crystal	space group	system	expt.	functional	remark	computed electronic band gap [eV]
ordered MoSe1.75S0.25	-	freestanding sheet	-	DFT (PBEsol)	-	1.57
α-GaN	-	-	band gap = 3.4 eV (hexagonal)	LAK	-	2.49
trigonal W2Mo2S7Se	P3m1	at 2 GPa	-	HSE06@PBE	-	1.18
hexagonal BaAgBi	P6_3/mmc	at 0.5 GPa	-	HSE06 hybrid DFT	-	0.00
orthorhombic MgSiP2	Pna2_1	-	MgSiP2 (chalcopyrite, I-42d): band gap = 2.03 eV	DFT (PBEsol)	-	1.73
cubic Na2VNbO6	Fm-3m	-	-	WC	-	0.56
monoclinic MgCdW2O8	P2	-	-	DFT (PBEsol)	-	3.14
hexagonal NaNiO2	P6_3/mmc	-	-	r2SCAN meta-GGA	-	0.00
orthorhombic Pb2TiSnO6	Pmm2	-	-	DFT (PBE)	-	2.20
CsRbHfF6	P3m1	-	-	LAK	-	8.07
trigonal ordered ZnS0.5Se0.5	P3m1	-	-	GW (G₀W₀@PBE)	-	2.48
trigonal ordered TiSi0.5Ge1.5	P3m1	on the lattice of Sn2SiGe3	-	DFT (PBEsol)	-	0.00
trigonal YGaAl2N4	P3m1	-	-	HSE06@PBE	-	2.93
BiSbSe3	-	freestanding sheet	-	HSE06@PBE	-	1.13
In3GaSe4	P3m1	-	-	GW (G₀W₀@PBE)	-	0.85
monoclinic ordered Hf0.5Zr0.5N	C2/m	+2.4% biaxial strain in the (010) plane, other dimensions held	-	DFT (PBE)	-	0.00
ordered TiSe1.5S0.5	-	freestanding sheet, +1.5% biaxial strain in its plane	-	HSE06 hybrid DFT	-	1.49
inverse perovskite LiBaH3	-	-	-	HSE06 hybrid DFT	-	3.16
Pt4GeV	P-6m2	+2.4% biaxial strain in the (0001) plane	-	DFT-LDA	-	0.00
tetragonal PdNiGeSi	P4mm	+0.8% biaxial strain in the (100) plane	-	r2SCAN meta-GGA	-	0.00
tetragonal NbZr3O8	I4/mmm	at 6 GPa	-	DFT (PBEsol)	-	0.00
tetragonal CsYTi2O6	P4/mmm	-	-	DFT-LDA	-	1.35
Ti2CoCu	P4/mmm	+1% biaxial strain in the (100) plane	-	DFT (PBE)	-	0.00
monoclinic In2GaAlO6	Cm	+1.6% uniaxial strain along [010]	-	HSE06@PBE	-	3.12
trigonal InGaAlP3	P3m1	on the lattice of InGaAlAs3	-	HSE06 hybrid DFT	-	1.27
hexagonal Sc2TaSbN4	P-6m2	-	-	WC	-	0.00
monoclinic ZnSnO3	C2/m	-	ZnSnO3 (phase not stated): band gap = 3.5 eV (1e+20 carriers per cm³)	HSE06@PBE	-	2.58
monoclinic LaBrCl2	Pm	+1.5% uniaxial strain along [100]	-	PBE0@PBE	-	6.85
rhombohedral TiV	R-3m	-	-	DFT (PBE)	-	0.00
tetragonal Sn2OS	P-4m2	-	-	HSE06@PBE	-	0.65
tetragonal ordered Ga0.5Al0.5N	P4/mmm	+0.8% biaxial strain in the (001) plane	-	PBE0@PBE	-	3.04
hexagonal Li3N	P6/mmm	+1% uniaxial strain along [0001], other dimensions held	unstrained Li3N (P6/mmm): band gap = 2.2 eV (300 K)	GW (G₀W₀@PBEsol)	doubtful: the differences between the cells may be largely numerical noise or rounding	1.81